Simulation summary

K3P (tripotassium phosphide) in P6_3/mmc, neutral K monovacancy (V_K) (9-fold site), 24-atom supercell, K-rich conditions by DFT (PBE) (remark: doubtful: it includes the strain energy of another functional's geometry) → energy of formation 0.69 eV
SnSi2Ge3 in P3m1, neutral Si monovacancy (V_Si) (site 2 of 4), supercell size: 48 atoms, reference: pure elements by DFT (LDA) → energy of formation 2.47 eV
Sb2Se2Te, neutral Sb antisite on the Se site (Sb_Se) in a sheet, supercell size: 35 atoms, reference: pure elements by SevenNet-l3i5 (machine-learned potential) → energy of formation 0.64 eV
Ga5N2As3 in Cm, neutral Ga monovacancy (V_Ga) (next to 4 As), supercell size: 30 atoms, reference: pure elements by PBEsol+D3(BJ) (remark: doubtful: it includes the strain energy of another functional's geometry) → energy of formation 2.35 eV